Task: estimate the r2SCAN+rVV10 result for one Pt atom on free-standing pristine monolayer 1H-WSe$_{2}$, at 4% biaxial tension (adsorbed state, 81-atom supercell of the sheet).
Answer: HOMO energy relative to the vacuum level on the atom's side -5.24 eV and LUMO energy referenced to vacuum at the atom-bearing face -4.21 eV

Task: estimate the HSE06+rVV10 on r2SCAN+rVV10 geometries result for 1T-HfSe$_{2}$ monolayer, free-standing, with adjacent upper-face and lower-face Se vacancies at minimum separation and one Sr atom (adsorbed state, 46-atom supercell of the sheet).
Answer: HOMO energy relative to the vacuum level on the atom's side -4.04 eV and LUMO energy referenced to vacuum at the atom-bearing face -3.76 eV

Task: estimate the HSE06+rVV10 on r2SCAN+rVV10 geometries result for single Sc atom on freestanding 1H-MoTe$_{2}$ monolayer with one Te vacancy in the top Te layer (at its adsorption site for approach from above, sheet supercell of 62 atoms).
Answer: HOMO energy relative to the vacuum level on the atom's side -4.88 eV and LUMO energy referenced to vacuum at the atom-bearing face -3.93 eV